Compound	Case	Theory	Remark	Result
gaseous BiMe2	name: dimethylbismuth	binary-encounter-Bethe (BEB) theory on G0W0 levels//ωB97X-D3(BJ)	not checked against measurements	electron-impact total ionization cross section (TICS) at 50 eV 12.1 Å²; electron-impact total ionization cross section (TICS) at 70 eV 12.1 Å²; electron-impact total ionization cross section (TICS) at 100 eV 11.2 Å²; electron-impact total ionization cross section (TICS) at 200 eV 8.34 Å²; electron-impact total ionization cross section (TICS) at 500 eV 4.66 Å²; electron-impact total ionization cross section (TICS) at 1000 eV 2.77 Å²
Al-doped CdTe (F-43m, 4.5×10²⁰ cm⁻³, 3.12% of Cd sites substituted)	ordered array of charge-neutral dopants, undoped lattice constants from r2SCAN+rVV10	r²SCAN	not checked against measurements	spin–orbit coupling (SOC) contribution to the Fermi level position above the conduction band bottom for rigid-band filling of the pure host to the same electron density 0.006 eV
hydroxylated α-cristobalite SiO₂(101) (single silanols, 4.9 OH/nm²)	band of the O-H stretch of OH bonded to Si (2 modes per cell) at the reacting site after the step O-Hf(C5H5)2Cl* + H2O → O-Hf(C5H5)2(OH)* + HCl (earlier: HfCp2Cl2 binds at O-H and loses Cl as HCl), 1.6 nm² supercell	PBEsol	such values missed their lab check in r2SCAN+rVV10; another conformer than in r2SCAN+rVV10; the product may have lower forms	intensity-weighted average harmonic wavenumber 3714 cm⁻¹
perovskite SrTiO₃ with 4 Sr replaced by Ca and 4 Ti by Zr in a supercell of 8 formula units	one quasi-random realization, no residual stress	HSE06 on r2SCAN+rVV10 geometries	not checked against measurements; the perovskite cell's tilts and polarity may come from its cation order	total energy minus the combined energy of 0.5 SrTiO₃ and 0.5 CaZrO₃, each in the perovskite structure 144.4 meV per formula unit
Zr at the Ir/SiO₂ coincidence phase boundary, (111) plane of Ir against the O-terminated (0001) plane of α-quartz SiO₂	one impurity atom per 0.83 nm², near-coincidence match of 13:4 surface cells, in-plane rotation 13.9°, misfit accommodated by straining SiO₂ -0.4% and -0.4%	RPBE	not checked against measurements; an idealized interface, with no sites tried inside the SiO2; the partner has distorted; may depend strongly on the coverage	segregation energy at the preferred site with respect to the substitutional position in bulk Ir (negative = exothermic) -3.35 eV
a-In-Zn-O (cation ratio In:Zn = 1:2)	Zn atom (bonded to 4 O at 1.93 to 2.13 Å), quenched structure 6, no defects	LAK on r2SCAN geometries	such values missed their lab check; a learned potential made the glass	⁶⁷Zn C_Q 20.0 MHz
bare GaAs(110)	B atom (bonded to 3 Cl, and to As of the surface) of intact adsorbed BCl3, coverage 0.74 per nm²	PBEsol ΔSCF on r2SCAN+rVV10 geometries	not checked against measurements	B 1s binding energy shift relative to B bonded to 3 Cl in gas-phase BCl₃ -2.92 eV
Y-doped, O-deficient tetragonal HfO₂ (P42/nmc) with Y on 12.5% of cation sites and compensating vacancies on 3.12% of O sites	epitaxially strained to the (001) plane of the polar phase at +2% biaxial strain, in its own lowest-energy orientation, single Hf₂₈Y₄O₆₂ SQS	HSE06 on r2SCAN+rVV10 geometries	the same calculation in r2SCAN+rVV10 missed its lab check; the tetragonal cell is distorted, and is tetragonal only on average	film energy relative to the polar orthorhombic phase (Pca2_1) film -4.5 meV per formula unit
polar orthorhombic (Pca21) ZrO₂ with Mg on 6.25% of the cation sites and Ta on 12.5% of the cation sites	zero stress, one Zr₂₆Ta₄Mg₂O₆₄ special quasirandom structure (SQS)	HSE06	not checked against measurements	unit-cell edge length a 5.258 angstrom; b-axis lattice parameter 5.025 angstrom; unit-cell parameter c 5.062 angstrom
substrate-free ultrathin film of anatase-type TiO₂ (parent space group I41/amd, (101) orientation, 6 cation layers)	2×1 cell, bare, 1 Ce_Ti per 39 Å² cell, dopants in the outermost cation layer	one-shot HSE06 on r2SCAN+rVV10 orbitals and geometries	not checked against measurements; the k-mesh can miss a band edge	ionization potential (IP) at the face nearest the dopants 6.90 eV; ionization energy (IE) on the side opposite the dopants 8.38 eV
(001)-oriented monoclinic HfO₂ on amorphous SiO₂	O atom (bonded to 2 Hf at 1.92 to 1.95 Å with an angle of 131°; 5.0 Å from the defect's centre; 0.2 Å into the monoclinic HfO2 from the interface) at interstitial H (charge -1; 1.5 Å into the amorphous SiO2 from the interface) in a stack	HSE06 ΔSCF	atoms' shifts narrowly missed their lab check; one small model of the interface; atoms move off their sites	shift in the oxygen 1s binding energy from its average in the interior of the monoclinic HfO₂ in the structure without the defect -1.49 eV
a-In-Ga-O (cation ratio In:Ga = 1:2)	Ga atom (bonded to 4 O; 3.70 Å from the defect) at an O vacancy holding one H (charge +1; as H on metal; the missing O was bonded to 3 Ga; nearest metals Ga at 1.7 Å, Ga at 1.9 Å, Ga at 2.2 Å, In at 3.2 Å and Ga at 3.7 Å)	HSE06 on r2SCAN geometries	such values missed their lab check; a learned potential made the glass; includes a lasting rearrangement of the glass	⁷¹Ga NMR quadrupolar coupling parameter C_Q -19.4 MHz